Calculated properties

compound; symmetry; case; theory; remark; result
a-InGaZnO4 (cooling rate 270 K/ps); -; "O atom (bonded to 2 In and 2 Zn; 3.44 Å from the defect) at an O vacancy (charge 0; the missing O was bonded to 1 In, 1 Ga and 2 Zn; nearest metals Zn at 1.7 Å, Zn at 1.7 Å, Ga at 1.7 Å, In at 2.4 Å and In at 3.4 Å)"; r²SCAN; "not checked against measurements; a learned potential made the glass; includes a lasting rearrangement of the glass; with the core hole its sign may differ"; "initial-state ΔBE(O 1s) vs. the O mean in the defect-free film -0.26 eV; initial-state oxygen 1s core-electron binding energy minus that of the same atom without the defect 0.01 eV"
the gas-phase reaction CoCp(vtms)(CO) → CoCp(vtms) + CO; -; vtms: vinyltrimethylsilane; a collision-limit estimate on ωB97M(2)//PBE0-D3(BJ); "not checked against measurements; the functionals disagree widely; far from the other functionals"; "upper limit of log10 k∞ (k∞ in s⁻¹) at 200 °C -11.8; upper limit of log10 k∞ (k∞ in s⁻¹) at 300 °C -6.4; upper limit of log10 k∞ (k∞ in s⁻¹) at 400 °C -2.6"
clean (0001)-oriented α-Al2O3 surface; -; C atom (bonded to H and 2 C) of intact adsorbed thiophene, coverage = 0.73/nm2; r2SCAN+rVV10; -; "carbon–hydrogen bond length 1.08 Å; smallest bonded C–C distance 1.36 Å; longest C–C bond length 1.43 Å; height z (z = 0 at the top heavy atom of the adsorbate-free surface) 2.8 Å"
the gas-phase dissociative ionization e⁻ + GaMe(Me-amd) → GaMe⁺ + Me-amd + 2 e⁻; -; Me-amd: N,N'-dimethylacetamidinato; B2GP-PLYP-D3(BJ)//ωB97X-D3(BJ); not checked against measurements; 0 K thermochemical limit for the reaction 10.21 eV
gas-phase bond fission of TaHF2 yielding TaF2 + H; -; -; r2SCAN-D4//ωB97X-D3(BJ); "not checked against measurements; a ground state's spin is unsure"; bond dissociation energy D_0 3.13 eV
Mo(110) slab with a single Ni-for-Mo substitution at 4.4 Å depth; -; -; rev-vdW-DF2; -; "h_Ni above the clean-surface top atomic plane -4.44 Å; off-site displacement of Ni 0.07 Å; Ni–Mo NN distance 2.69 Å; AIM atomic charge q_Ni -0.41 e; maximum atomic displacement d_max in the host 0.08 Å"
perovskite modification of KTaO3; -; epitaxial (001) film, -3% in-plane biaxial strain, P4mm symmetry, axes a_pc ≤ b_pc; r2SCAN+rVV10; "not checked against measurements; functionals give different space groups"; "lattice constant a 3.863 Å; lattice parameter b 3.863 Å; unit cell parameter c 4.113 Å; formula unit volume V_fu 61.36 Å3; mean interoctahedral B–X–B bond angle 172.3 °"
wurtzite ZnO; P63mc; N on O's site next to N on O's site, charge +1, spin 1/2, about C1 symmetry, nucleus: N with 1 N at 1.18 Å and 2 Zn at 2.10 to 2.16 Å, part of the defect and with the most spin; HSE06; this charge is never the stable one; "principal component of A(¹⁴N) with the smallest absolute value -15.0 MHz; intermediate-magnitude principal value of the ¹⁴N hyperfine tensor -15.1 MHz; largest-magnitude principal value of the ¹⁴N hyperfine tensor 61.7 MHz; part of the ¹⁴N hyperfine constant a_iso due to core-electron spin polarization -25.0 MHz"
isolated neutral Rb–Ru diatomic system; -; zero of energy at infinitely separated atoms, lowest electronic state obtained; scalar-relativistic r2SCAN; not checked against measurements; "interaction energy at a separation of 2.2 Å 0.285 eV; interaction energy at a separation of 2.4 Å -0.282 eV; interaction energy at a separation of 2.6 Å -0.645 eV"
ligand exchange [NbO(OH)3(H2O)2] + C2H2O4 → [NbO(C2O4)(OH)(H2O)2] + 2 H2O in water; -; ligand, in any protonation state: oxalate; PBE0-D3(BJ)/SMD//B3LYP-D4 with no outer waters; not checked against measurements, and ωB97M-V/SMD's mean absolute error on binding constants is 8.1 log units; log K at 25 °C 8.8
Al-terminated Al3Ta(110) with additional Al adatoms on top; -; lateral cell area: 1.4 nm²; rev-vdW-DF2; lies above a mixture of thinner and denser layers in rev-vdW-DF2; Bader net charge per adsorbed species (mean) at 15.1/nm² 0.03 e
CoCp(CO)2 adsorbed on hydroxylated hexagonal La2O3(0001), with 10.0 OH per nm²; -; undissociated, 0.83 molecules/nm²; ωB97M-V//r2SCAN+rVV10; "not checked against measurements; one of several forms of this termination; the surface is metastable, as it has a lower form; a bond of the surface opens"; adsorption energy (negative if bound) -1.10 eV